Calculated properties

Fe3Ir2Pt4Ni3 [P2/m] was studied in DFT-PBEsol, where its mean distance d_avg of the 12 nearest atoms from the Ir site equals 2.636 Å.
Co2Ir2CuRu2 [Pm] was studied in DFT-r2SCAN, where its mean distance d_avg of the 12 nearest atoms from the Ir site equals 2.685 Å.